We ran r2SCAN meta-GGA on In3SbAs2 in Cmc2_1 (remark: doubtful: it includes the strain energy of another functional's geometry) and found that its enthalpy of formation is -0.33 eV/atom.
When Al4As3P in Cm is calculated with PET-OMat-S (machine-learned potential), the enthalpy of formation is -0.51 eV/atom.